Computed values

GaS/PtSeTe vdW heterojunction by r²SCAN+rVV10 => binding energy 12.9 meV/Å², spacing 3.74 Å, interface dipole -0.0347 eV
In2Se3-oct/MoO3 vdW heterojunction by r²SCAN+rVV10 with HSE06 band edges (remark: unreliable, as it has next to no gap; this method failed a lab check: barrier for holes) => hole barrier from the lower sheet into the upper -2.54 eV